Task: estimate the HSE06 result for CuZn3Ga (Cmcm) (remark: doubtful: it includes the strain energy of another functional's geometry).
Answer: formation enthalpy -0.03 eV/atom

Task: estimate the rVV10 result for Cs4PtO4 (I4/m) (remark: doubtful: it includes the strain energy of another functional's geometry).
Answer: formation enthalpy -1.28 eV/atom

Q: What does WC give for AgCuAl (P2$_1$/m) (remark: doubtful: it includes the strain energy of another functional's geometry)?
A: The formation enthalpy is -0.11 eV/atom.

Q: What does HSE06 give for LaRhPdIn2 (P4/nmm) (remark: doubtful: it includes the strain energy of another functional's geometry)?
A: The formation enthalpy is -0.79 eV/atom.

Q: What does MACE-MPA-0 (machine-learned potential) give for Ti$_2$Ta$_2$Co$_4$Al$_5$Ni$_3$ (Cm)?
A: The formation enthalpy is -0.26 eV/atom.

Task: estimate the r²SCAN result for BaCaZn4O6 (C2/m).
Answer: formation enthalpy -2.04 eV/atom

Task: estimate the r²SCAN+SOC result for Cu$_4$InSn$_2$Bi (Pmm2) (remark: doubtful: it includes the strain energy of another functional's geometry).
Answer: formation enthalpy 0.05 eV/atom

Q: What does r²SCAN+D3(BJ)-ATM+SOC give for Sr$_3$Au$_4$Cu$_2$ (C2/m)?
A: The formation enthalpy is -0.58 eV/atom.